Calculated properties

Within scalar-relativistic MP2, a pair of neutral Ni and In atoms in vacuum (lowest state found, E(AB) − E(A) − E(B)) (remark: not checked against measurements) is found to have an energy relative to the separated atoms at R = 0.8 Å of 382.2 eV, an energy relative to the separated atoms at R = 0.9 Å of 240.7 eV, an energy relative to the separated atoms at R = 1 Å of 153.3 eV, an energy relative to the separated atoms at R = 1.1 Å of 97.73 eV, an energy relative to the separated atoms at R = 1.2 Å of 60.99 eV and an energy relative to the separated atoms at R = 1.3 Å of 37.29 eV. Within scalar-relativistic Hartree-Fock, an isolated pair of neutral K and Zn atoms (lowest electronic state found, relative to the separate atoms) (remark: not checked against measurements) is found to have an energy relative to the separated atoms at R = 0.5 Å of 1092.1 eV, an energy relative to the separated atoms at R = 0.6 Å of 580.6 eV, an energy relative to the separated atoms at R = 0.7 Å of 329.3 eV, an energy relative to the separated atoms at R = 0.8 Å of 202.0 eV, an energy relative to the separated atoms at R = 0.9 Å of 131.5 eV and an energy relative to the separated atoms at R = 1 Å of 88.58 eV. Within scalar-relativistic r²SCAN, an isolated pair of neutral Ca and Ru atoms (lowest electronic state found, relative to the separate atoms) (remark: not checked against measurements) is found to have an energy relative to the separated atoms at R = 1.2 Å of 39.86 eV, an energy relative to the separated atoms at R = 1.3 Å of 23.53 eV, an energy relative to the separated atoms at R = 1.4 Å of 13.16 eV, an energy relative to the separated atoms at R = 1.5 Å of 6.739 eV, an energy relative to the separated atoms at R = 1.6 Å of 2.951 eV and an energy relative to the separated atoms at R = 1.8 Å of -0.361 eV. Within scalar-relativistic MP2, an isolated pair of neutral Pd and Hf atoms (lowest electronic state found, relative to the separate atoms) (remark: not checked against measurements; lacks spin-orbit coupling, which matters here; less sure, as one determinant describes the pair poorly) is found to have an energy relative to the separated atoms at R = 1.2 Å of 81.17 eV. a pair of neutral Na and Mg atoms in vacuum (lowest state found, E(AB) − E(A) − E(B)) was studied in scalar-relativistic LDA (remark: not checked against measurements), where its energy relative to the separated atoms at R = 2.4 Å equals 0.377 eV, its energy relative to the separated atoms at R = 2.6 Å equals 0.041 eV, its energy relative to the separated atoms at R = 2.8 Å equals -0.148 eV and its energy relative to the separated atoms at R = 3 Å equals -0.242 eV. a pair of neutral O and Ge atoms in vacuum (lowest state found, E(AB) − E(A) − E(B)) was studied in scalar-relativistic MP2 (remark: not checked against measurements), where its energy relative to the separated atoms at R = 1 Å equals 30.28 eV, its energy relative to the separated atoms at R = 1.1 Å equals 13.28 eV, its energy relative to the separated atoms at R = 1.2 Å equals 3.254 eV, its energy relative to the separated atoms at R = 1.3 Å equals -2.430 eV and its energy relative to the separated atoms at R = 1.4 Å equals -5.463 eV. a pair of neutral Nb and Re atoms in vacuum (lowest state found, E(AB) − E(A) − E(B)) was studied in scalar-relativistic PBE0 (remark: not checked against measurements; lacks spin-orbit coupling, which matters here), where its energy relative to the separated atoms at R = 1.8 Å equals -2.638 eV and its energy relative to the separated atoms at R = 2 Å equals -3.779 eV. a pair of neutral Y and In atoms in vacuum (lowest state found, E(AB) − E(A) − E(B)) was studied in scalar-relativistic r²SCAN (remark: not checked against measurements), where its energy relative to the separated atoms at R = 0.3 Å equals 11224.1 eV, its energy relative to the separated atoms at R = 0.35 Å equals 7703.4 eV, its energy relative to the separated atoms at R = 0.4 Å equals 5352.6 eV, its energy relative to the separated atoms at R = 0.45 Å equals 3789.2 eV, its energy relative to the separated atoms at R = 0.5 Å equals 2775.2 eV and its energy relative to the separated atoms at R = 0.6 Å equals 1598.8 eV. Within scalar-relativistic LDA, a pair of neutral Sn and Cs atoms in vacuum (lowest state found, E(AB) − E(A) − E(B)) (remark: not checked against measurements) is found to have an energy relative to the separated atoms at R = 1.4 Å of 66.29 eV, an energy relative to the separated atoms at R = 1.5 Å of 46.52 eV, an energy relative to the separated atoms at R = 1.6 Å of 32.62 eV, an energy relative to the separated atoms at R = 1.8 Å of 15.78 eV, an energy relative to the separated atoms at R = 2 Å of 7.291 eV and an energy relative to the separated atoms at R = 2.2 Å of 3.018 eV. a pair of neutral Br and I atoms in vacuum (lowest state found, E(AB) − E(A) − E(B)) was studied in scalar-relativistic LDA (remark: not checked against measurements), where its energy relative to the separated atoms at R = 2.2 Å equals -2.377 eV and its energy relative to the separated atoms at R = 2.4 Å equals -3.013 eV. an isolated pair of neutral O and Co atoms (lowest electronic state found, relative to the separate atoms) was studied in scalar-relativistic CCSD(T) (remark: not checked against measurements), where its energy relative to the separated atoms at R = 0.125 Å equals 10452.2 eV, its energy relative to the separated atoms at R = 0.15 Å equals 7561.0 eV, its energy relative to the separated atoms at R = 0.2 Å equals 4286.1 eV, its energy relative to the separated atoms at R = 0.25 Å equals 2647.7 eV, its energy relative to the separated atoms at R = 0.3 Å equals 1756.9 eV and its energy relative to the separated atoms at R = 0.35 Å equals 1225.4 eV. a pair of neutral Al and Cr atoms in vacuum (lowest state found, E(AB) − E(A) − E(B)) was studied in scalar-relativistic PBE0 (remark: not checked against measurements), where its energy relative to the separated atoms at R = 1.6 Å equals 5.638 eV, its energy relative to the separated atoms at R = 1.8 Å equals 2.242 eV, its energy relative to the separated atoms at R = 2 Å equals 0.495 eV, its energy relative to the separated atoms at R = 2.2 Å equals -0.329 eV and its energy relative to the separated atoms at R = 2.4 Å equals -0.869 eV.